Simulation summary

SbSe5 [P2/m, No. 10] | HSE06 | DOS near EF (about ±0.4 eV): 0.277 states/eV per atom | maximum zone-centre phonon frequency ω_max of the modelled cell: 256.1 cm⁻¹
TiNb2Al9 [Fmmm], at 5 GPa | LDA (VWN) | DOS near EF (about ±0.4 eV): 0.280 states/eV per atom
HfTiV2Ge2 [I4mm, No. 107] | r2SCAN | DOS near EF (about ±0.4 eV): 0.542 states/eV per atom
Ti3WCo2 [P4/mmm, No. 123] | HISS | DOS near EF (about ±0.4 eV): 0.529 states/eV per atom
IrRuO4 [Cmmm, No. 65], (1+1) SL | r2SCAN | DOS near EF (about ±0.4 eV): 0.455 states/eV per atom | isotropically averaged Drude plasma energy: 3.465 eV | directionally averaged resistivity–mean free path product: 13.93 10⁻¹⁶ Ω m²
TaVCu6Zn4 [I4/mmm], at 10 GPa | r2SCAN+SOC | DOS near EF (about ±0.4 eV): 0.450 states/eV per atom
Sr2Mg3CdIn2Sn2 [C2, No. 5] | vdW-DF-cx | DOS near EF (about ±0.4 eV): 0.271 states/eV per atom
Sc3SiO [P4/mbm, No. 127] | MS-B86bl | DOS near EF (about ±0.4 eV): 0.571 states/eV per atom
MgPt2Zn3 [Cmmm] | r2SCAN+SOC | DOS near EF (about ±0.4 eV): 0.303 states/eV per atom
Mg4IrCu [I422, No. 97] | r2SCAN | DOS near EF (about ±0.4 eV): 0.271 states/eV per atom
Mo3SnS7Te [P3m1, No. 156], [1-100] axis strained uniaxially by -0.5% | OFR2 | DOS near EF (about ±0.4 eV): 0.086 states/eV per atom
HfZrAuCu [Cmm2, No. 35] | r2SCAN | DOS near EF (about ±0.4 eV): 0.506 states/eV per atom | maximum zone-centre phonon frequency ω_max of the modelled cell: 205.1 cm⁻¹
TaNbMo8 [Cmmm, No. 65] | HSE12s | DOS near EF (about ±0.4 eV): 0.379 states/eV per atom | enthalpy of mixing ΔH_mix from the I4/mmm end members TaMo4 and NbMo4: 0.027 meV/atom
Nb2Co5Rh [I4/mmm] | HSE06 | DOS near EF (about ±0.4 eV): 0.415 states/eV per atom | enthalpy of mixing ΔH_mix from the Pm-3m end members NbRh3 and NbCo3: 29.95 meV/atom
Ir3NiSi2 [P-4m2, No. 115] | vdW-DF3-opt1 | DOS near EF (about ±0.4 eV): 0.605 states/eV per atom
Fe2RuCo3Ga6 [C2/m, No. 12] | PBEsol | DOS near EF (about ±0.4 eV): 0.891 states/eV per atom | polycrystalline shear modulus in the Voigt-Reuss-Hill approximation: 97.92 GPa | Young's modulus E in the Hill approximation: 253.2 GPa | maximum zone-centre phonon frequency ω_max of the modelled cell: 311.8 cm⁻¹ | highest spin moment of any atom: 0.170 Bohr magnetons | isotropic Poisson ratio (VRH): 0.293
TaW2Ti [Imm2, No. 44] | LDA | DOS near EF (about ±0.4 eV): 0.923 states/eV per atom
La2CdO2 [Fmmm] | r2SCAN | DOS near EF (about ±0.4 eV): 0.527 states/eV per atom
Au4Ca4BiSb3 [P-43m, No. 215] | r2SCAN | DOS near EF (about ±0.4 eV): 0.076 states/eV per atom | maximum zone-centre phonon frequency ω_max of the modelled cell: 204.3 cm⁻¹ | enthalpy of mixing ΔH_mix from the F-43m end members AuCaBi and AuCaSb: 1.840 meV/atom
NiCu2Ag [P2/m] | r2SCAN | DOS near EF (about ±0.4 eV): 0.562 states/eV per atom | spin polarisation near the Fermi level: -39.83 % | highest spin moment of any atom: 0.510 Bohr magnetons
CaZrSb2 [Cm, No. 8] | LDA | DOS near EF (about ±0.4 eV): 0.366 states/eV per atom
TiNb2 [P6_3/mmc, No. 194] | LDA | DOS near EF (about ±0.4 eV): 1.178 states/eV per atom
Ta10VMo [I4/mmm, No. 139] | HSE06 | DOS near EF (about ±0.4 eV): 0.998 states/eV per atom | maximum zone-centre phonon frequency ω_max of the modelled cell: 234.2 cm⁻¹ | enthalpy of mixing ΔH_mix from the P4/mmm end members Ta5V and Ta5Mo: -0.279 meV/atom
BaMn2Sb2 [Fmmm, No. 69] | PBEsol (remark: doubtful) | DOS near EF (about ±0.4 eV): 0.842 states/eV per atom